At the DFT-r2SCAN level, Ni on Ga's site in zinc-blende GaAs in F-43m (remark: this charge state isn't settled) shows a nearest-neighbour Ni–As distance, charge state 0 of 2.36 Å and a Ni displacement from the ideal lattice site, charge state 0 of 0.08 Å.
At the DFT-HSE06 level, Ni on In's site in zinc-blende InAs in F-43m shows a nearest-neighbour Ni–As distance, charge state 0 of 2.45 Å, a Ni displacement from the ideal lattice site, charge state 0 of 0.14 Å, a nearest-neighbour Ni–As distance, charge state -1 of 2.44 Å and a Ni displacement from the ideal lattice site, charge state -1 of 0.08 Å.